Task: estimate the PBEsol result for Al2B3N5 (space group #160) (-2.25% biaxial strain in the (0001) plane).
Answer: energy relative to the unstrained cell 16.71 meV/atom and mean in-plane stress, positive in tension -16.23 GPa

Task: estimate the PBEsol result for LuScB2O6 (space group #148) (+1% uniaxial strain along [0001]).
Answer: energy relative to the unstrained cell 0.431 meV/atom and uniaxial stress, positive in tension 1.312 GPa

Task: estimate the CHGNet 0.3.0 (machine-learned potential) result for CoSn2 (space group I4/mcm) (-3% uniaxial strain along [110]).
Answer: energy relative to the unstrained cell 1.333 meV/atom and uniaxial stress, positive in tension -0.887 GPa

Q: What does r2SCAN+SOC give for CsAuF6 (space group R-3m) (+1% biaxial strain in the (0001) plane)?
A: The energy relative to the unstrained cell is 0.433 meV/atom and the mean in-plane stress, positive in tension is 0.363 GPa.

Task: estimate the r2SCAN result for MgTa2O6 (space group P42/mnm) (+1.6% uniaxial strain along [110]).
Answer: energy relative to the unstrained cell 3.306 meV/atom and uniaxial stress, positive in tension 5.743 GPa

Q: What does r2SCAN+D3(BJ)+SOC give for 3R-tungsten disulfide (+4.5% shear strain between [11-20] and [0001])?
A: The energy relative to the unstrained cell is 1.837 meV/atom and the shear stress is 0.720 GPa.

Task: estimate the r2SCAN result for AcHgO6I (space group #149) (+3% biaxial strain in the (0001) plane).
Answer: energy relative to the unstrained cell 18.18 meV/atom and mean in-plane stress, positive in tension 6.137 GPa

Task: estimate the Tersoff (force field) result for Ge3Si2 (space group #166) (+3% biaxial strain in the (0001) plane).
Answer: energy relative to the unstrained cell 22.57 meV/atom and mean in-plane stress, positive in tension 5.338 GPa

Task: estimate the r2SCAN result for KIrS2 (space group R3m) (+1.5% uniaxial strain along [0001]).
Answer: energy relative to the unstrained cell 1.233 meV/atom and uniaxial stress, positive in tension 1.300 GPa

Task: estimate the PET-OMAD-S+D3(BJ) (machine-learned potential) result for WAlO4 (tungsten aluminum oxide) (space group #12) (-2% biaxial strain in the (001) plane).
Answer: energy relative to the unstrained cell 9.882 meV/atom and mean in-plane stress, positive in tension -7.791 GPa

Task: estimate the PBEsol result for In4GaAs4Sb (space group #119) (+1.5% biaxial strain in the (001) plane, other dimensions held).
Answer: energy relative to the unstrained cell 4.594 meV/atom and mean in-plane stress, positive in tension 1.680 GPa

Task: estimate the optPBE-vdW result for Sc3In2GaN6 (scandium indium gallium nitride) (space group #156) (+2.25% shear strain between [1-100] and [0001]).
Answer: energy relative to the unstrained cell 1.099 meV/atom and shear stress 1.054 GPa

Task: estimate the PBEsol result for MgCdO2 (magnesium cadmium oxide) (space group #166) (+2.4% biaxial strain in the (0001) plane, other dimensions held).
Answer: energy relative to the unstrained cell 12.39 meV/atom and mean in-plane stress, positive in tension 7.294 GPa

Task: estimate the rigid-ion Morse (force field) result for MgZn2O3 (magnesium zinc oxide) (space group #139) (+1.5% biaxial strain in the (001) plane).
Answer: energy relative to the unstrained cell 4.079 meV/atom and mean in-plane stress, positive in tension 4.537 GPa

Task: estimate the PET-OMat-S (machine-learned potential) result for TaVPt6 intermetallic (space group #65) (+2.4% biaxial strain in the (001) plane, other dimensions held).
Answer: energy relative to the unstrained cell 29.46 meV/atom and mean in-plane stress, positive in tension 11.93 GPa

Task: estimate the r2SCAN result for 27R-SiC (space group R3m) (+2% uniaxial strain along [0001]).
Answer: energy relative to the unstrained cell 7.103 meV/atom and uniaxial stress, positive in tension 10.87 GPa

Task: estimate the PBEsol result for γ-silicon nitride (space group #227) (+1.5% uniaxial strain along [111]).
Answer: energy relative to the unstrained cell 4.099 meV/atom and uniaxial stress, positive in tension 10.72 GPa

Q: What does r2SCAN give for KRb3Ag4Se4 (potassium rubidium silver selenide) (space group #107) (+3.6% shear strain between [001] and [110])?
A: The energy relative to the unstrained cell is 1.095 meV/atom and the shear stress is 0.350 GPa.

Task: estimate the PET-MAD-S 1.6 (machine-learned potential) result for LiCu2BiS4 (lithium copper bismuth sulfide) (space group #121) (-0.75% biaxial strain in the (001) plane).
Answer: energy relative to the unstrained cell 0.371 meV/atom and mean in-plane stress, positive in tension -0.377 GPa

Q: What does PET-OMAD-S (machine-learned potential) give for AlB4N3P2 (space group #160) (-3% biaxial strain in the (0001) plane)?
A: The energy relative to the unstrained cell is 26.27 meV/atom and the mean in-plane stress, positive in tension is -16.22 GPa.

Task: estimate the PET-OMat-S (machine-learned potential) result for GeSi3 (space group #9) (-1.5% uniaxial strain along [100]).
Answer: energy relative to the unstrained cell 1.543 meV/atom and uniaxial stress, positive in tension -1.755 GPa

Q: What does PET-OMat-S (machine-learned potential) give for Hg2Cd3S4Se (space group #160) (+1% biaxial strain in the (0001) plane)?
A: The energy relative to the unstrained cell is 1.496 meV/atom and the mean in-plane stress, positive in tension is 0.866 GPa.

Task: estimate the r2SCAN+D3(BJ) result for InGa5Sb6 (space group P3m1) (-1% biaxial strain in the (10-10) plane).
Answer: energy relative to the unstrained cell 2.170 meV/atom and mean in-plane stress, positive in tension -1.203 GPa

Task: estimate the PET-OMat-S (machine-learned potential) result for Hf2CN4 (space group #164) (-1% uniaxial strain along [0001]).
Answer: energy relative to the unstrained cell 1.068 meV/atom and uniaxial stress, positive in tension -2.733 GPa